According to PET-OMat-S (machine-learned potential), the yttrium manganese cobalt germanide YMnCoGe2 (space group F222, No. 22) has a Γ-point frequency of the computational cell's topmost phonon branch of 285.6 cm^-1.
At the PBEsol level, manganese(II) oxide (space group Cmc2_1, No. 36) shows a Γ-point frequency of the computational cell's topmost phonon branch of 496.8 cm^-1.
At the r2SCAN level, ordered Ba0.25Sr0.5Ca0.25O (space group Cmmm, No. 65) shows a Γ-point frequency of the computational cell's topmost phonon branch of 436.4 cm^-1 and an enthalpy of mixing ΔH_mix from the Cmmm end members BaSr3O4 and BaCa3O4 of -3.722 meV atom⁻¹.
At the r2SCAN+D3(BJ)-ATM level, BeCdSeTe (space group Pmm2) shows a Γ-point frequency of the computational cell's topmost phonon branch of 465.1 cm^-1 and an enthalpy of mixing ΔH_mix from the P-4m2 end members Be2SeTe and Cd2SeTe of 66.20 meV atom⁻¹.
According to PET-OMat-S (machine-learned potential), ordered Ba0.5Sr0.5InAl (space group P4mm, No. 99) has a Γ-point frequency of the computational cell's topmost phonon branch of 216.4 cm^-1.
According to PET-OMat-S+D3(BJ) (machine-learned potential), In2BiSbS2 (space group Cm, No. 8) has a Γ-point frequency of the computational cell's topmost phonon branch of 268.1 cm^-1 and an enthalpy of mixing ΔH_mix from the C2/m end members InSbS and InBiS of 0.491 meV atom⁻¹.
At the PET-OMAD-S (machine-learned potential) level, ordered Sn0.25Si0.25Ge0.5 (space group P-4m2, No. 115) shows a Γ-point frequency of the computational cell's topmost phonon branch of 357.6 cm^-1 and an enthalpy of mixing ΔH_mix from the F-43m end members SiGe and SnGe of 38.44 meV atom⁻¹.
At the HSE06 level, ordered SrCaSi0.5Ge0.5O4 (space group C2, No. 5) shows a Γ-point frequency of the computational cell's topmost phonon branch of 900.3 cm^-1 and an enthalpy of mixing ΔH_mix from the F222 end members Sr4SiGeO8 and Ca4SiGeO8 of 0.139 meV atom⁻¹.
According to PBEsol, Li3RhO4 (space group Cmmm) (-2% biaxial strain in the (010) plane) has a Γ-point frequency of the computational cell's topmost phonon branch of 660.0 cm^-1, a maximum spin magnetic moment on a single atom of 0.796 μ_B, a strain energy per atom of 4.117 meV atom⁻¹ and a half-trace of the in-plane stress tensor (compression negative) of -3.967 GPa.
At the LDA level, Cs2PbClI3Br2 (space group Fmm2, No. 42) shows a Γ-point frequency of the computational cell's topmost phonon branch of 226.4 cm^-1.
At the MACE-MPA-0+D3(BJ) (machine-learned potential) level, SbAs3O2S4 (space group Cm, No. 8) shows a Γ-point frequency of the computational cell's topmost phonon branch of 609.2 cm^-1.
According to HSE06, Mg2Hg4Se5S (space group Cm, No. 8) has a Γ-point frequency of the computational cell's topmost phonon branch of 333.9 cm^-1 and an enthalpy of mixing ΔH_mix from the Cmc21 end members MgHg2S3 and MgHg2Se3 of -4.099 meV atom⁻¹.
According to r2SCAN, CuAu-ordered In0.5Ga0.5P has a Γ-point frequency of the computational cell's topmost phonon branch of 350.0 cm^-1 and an enthalpy of mixing ΔH_mix from the F-43m end members InP and GaP of 28.69 meV atom⁻¹.
At the HSE03 level, the rubidium chromium fluoride Rb2CrF5 (space group P4/mmm, No. 123) (+4.5% biaxial strain in the (001) plane, other dimensions held) shows a Γ-point frequency of the computational cell's topmost phonon branch of 596.8 cm^-1, a maximum spin magnetic moment on a single atom of 2.570 μ_B, a strain energy per atom of 10.31 meV atom⁻¹ and a half-trace of the in-plane stress tensor (compression negative) of 1.727 GPa.
According to HSE06, ordered Rb0.5Na0.5Br (space group P4/nmm, No. 129) has a Γ-point frequency of the computational cell's topmost phonon branch of 198.9 cm^-1.
At the HSE06 level, Ca3SiS (space group Imma, No. 74) shows a Γ-point frequency of the computational cell's topmost phonon branch of 338.1 cm^-1.